At the transition-state theory on r2SCAN+rVV10 level, the reaction Si-N + NH3 → Si-NH2 + H-N of one molecule with one Si-N bond in hydrogenated amorphous silicon nitride (SiN:H) with 20% H (modelled as Si44N62H26) (at one 1.79 Å bond picked for a low transition state and for a low product, with the attacked Si bonded to 1 H and 3 N, and the leaving N to 1 H and 2 Si at angles of 109° and 136° to the bond) (remark: not checked against measurements; the glass is a bond-switching model; includes a lasting rearrangement of the glass; no tunnelling or back reaction) shows a log10 of the rate per bond in s⁻¹ (in equilibrium with the gas at 1 bar, 400 °C) of 3.9 and a log10 of the rate per bond in s⁻¹ (in equilibrium with the gas at 1 bar, 900 °C) of 4.5. At the r2SCAN+rVV10 level, the reaction [C5H14NSi]* + Hf(NMe2)4 → NMe2* + [C5H14NSi]Hf(NMe2)3* (Hf(NMe2)4 = tetrakis(dimethylamido)hafnium) at a full inhibitor layer of (dimethylamino)trimethylsilane (bound by SiMe3(NMe2) → SiC5H14N* + ½ H2; 2.0 per nm²) on bare Mo(110) (1.54 nm² cell) (remark: not checked against measurements) shows a transition-state energy (relative to the separated reactants) of 1.77 eV, an activation barrier (from the adsorbed state) of 2.41 eV and a reaction energy (from the separated reactants to the adsorbed products) of -0.15 eV. According to PBE0-D3(BJ)//ωB97X-D3(BJ), the gas-phase dissociative ionization e⁻ + HfCpMe2 → HfCpMe + CH3⁺ + 2 e⁻ (remark: not checked against measurements) has a thermochemical threshold energy at 0 K of 13.11 eV. At the HSE06 hybrid DFT level, Zn on Si's site next to interstitial C in diamond cubic Si (Fd-3m) (charge -1, spin 1/2, about C2v symmetry, nucleus: Zn with 1 C at 1.94 Å and 2 Si at 2.29 Å, part of the defect, 1.94 Å from the atom with the most spin) (remark: a lower, rearranged state exists; the isotropic part lacks core polarization) shows an isotropic ⁶⁷Zn hyperfine coupling a of -21.7 MHz and an axial ⁶⁷Zn hyperfine coupling b (A∥ = a + 2b) of -2.19 MHz. At the LAK on r2SCAN geometries level, a Ga atom (neighbours O at 1.84, 1.88 and 1.89 Å; nearest metal Ga at 3.17 Å; 1.64 Å from the defect) with the most spin in its sphere at an O vacancy (charge +1; the missing O was bonded to 3 Ga; nearest metals Ga at 1.6 Å, Ga at 2.3 Å, Ga at 2.5 Å, Ga at 2.9 Å and Ga at 3.3 Å) in amorphous GaZnO_x (Ga/Zn = 5/1) (remark: not checked against measurements; a learned potential made the glass; it may ionize in a larger cell; the isotropic part lacks core polarization; this form is never the stable one in HSE06) shows an isotropic ⁶⁹Ga hyperfine coupling of 3079 MHz, a principal ⁶⁹Ga hyperfine value (smallest in size) of 3000 MHz, a principal ⁶⁹Ga hyperfine value (middle in size) of 3001 MHz and a principal ⁶⁹Ga hyperfine value (largest in size) of 3236 MHz. According to harmonic transition-state theory on RPBE//rev-vdW-DF2, the reaction Ti(N(CH3)2)2* → Ti(N(CH3)2)* + N(CH3)2* on Si-terminated C54-TiSi2(111) has a log10 of the forward rate constant in s⁻¹ (200 °C) of 13.0, a log10 of the forward rate constant in s⁻¹ (300 °C) of 13.1, a log10 of the forward rate constant in s⁻¹ (400 °C) of 13.1 and a log10 of the backward rate constant in s⁻¹ (300 °C, per site at unit coverages) of 11.3. At the r2SCAN+rVV10 level, Ge(100) slab with HF uptake of 1.6 molecules per square nanometre, built from the bare p(2×2) surface with buckled dimers (1.28 nm² cell) shows a mean Bader charge (added F bonded to 1 Ge) of -0.72 e and a mean F-Ge bond length (added F bonded to 1 Ge) of 1.756 Å. According to optB86b-vdW on r2SCAN geometries, dissolved Co in Rh (Fm-3m) (remark: the same calculation in r2SCAN missed its lab check on differences between solutes) has an equilibrium activation energy of diffusion by vacancies, from its most stable site of 3.63 eV. At the transition-state theory on rev-vdW-DF2//r2SCAN+rVV10 level, the reaction SiH2I2 → SiH2I* + I* at a full inhibitor layer of butanethiol (bound by BuSH → C4H9S* + ½ H2; 6.1 per nm²), less one molecule per cell, on bare Cu(111) (1.48 nm² cell, gas at 10 Pa) (remark: not checked against measurements; with estimated vibrations) shows a log10 of the forward rate per site in s⁻¹, ignoring the reverse reaction (400 °C) of 2.5. At the r2SCAN meta-GGA level, interstitial N paired with Cu substituting for Al in Al (Fm-3m, cubic) (108-site supercell, 4.36 Å apart, sharing 1 host neighbour, N beside 4 Al) (remark: not checked against measurements; may not be converged with the k-mesh) shows a binding energy (positive if they attract) of 0.000 eV. At the rev-vdW-DF2//PBE0-D3(BJ) level, the gas-phase reaction SiBr(CH3)3 → Si(CH3)3 + Br (remark: not checked against measurements) shows a reaction enthalpy at 298 K of 406.7 kJ/mol. According to optB88-vdW//rev-vdW-DF2, the reaction SiCl2* → SiCl* + Cl* on Ni-terminated δ-Ni2Si(100) (axes b < a < c) (remark: not checked against measurements) has a reaction energy (each species adsorbed separately) of -0.16 eV. According to r2SCAN+rVV10, NH<sub>3</sub> adsorbed on Si-CH<sub>3</sub>-terminated a-SiO<sub>2</sub> (4.1 Si-CH<sub>3</sub> nm⁻²) (coverage 0.69 per nm², intact) (remark: one small patch, and a learned potential made the glass) has a shortest hydrogen bond (N-H···O, from the adsorbate's H to the acceptor) of 2.17 Å and a largest change in N-H bond length on adsorption of 0.002 Å. According to ωB97M-V//ωB97X-D3(BJ), the gas-phase ion-pair formation e⁻ + toluene → CH2Ph⁺ + H⁻ + e⁻ (remark: not checked against measurements) has a thermochemical threshold energy at 0 K of 10.24 eV. At the RPA+rSE@PBEsol//r2SCAN+rVV10 level, WF<sub>6</sub> adsorbed on the fluorinated m-HfO<sub>2</sub>(-111) surface with a surface F density of 18.3 nm⁻² (coverage 0.76 per nm², intact) (remark: not checked against measurements; the surface is metastable, as it has a lower form; a bond of the surface opens) shows an adsorption energy (negative if bound) of -0.49 eV. According to r2SCAN + a Boltzmann size-effect model, D022 Al<sub>3</sub>Ti ((100) top surface, current in that plane and perpendicular to [010], single crystal with fully diffuse surfaces, D022 structure) (remark: not checked against measurements; its bulk resistivity comes from a calculation that missed its lab check) has a square-wire resistivity at 295 K (5 nm wide) of 35.1 μΩ cm, a square-wire resistivity at 295 K (10 nm wide) of 23.2 μΩ cm and a square-wire resistivity at 295 K (20 nm wide) of 16.7 μΩ cm.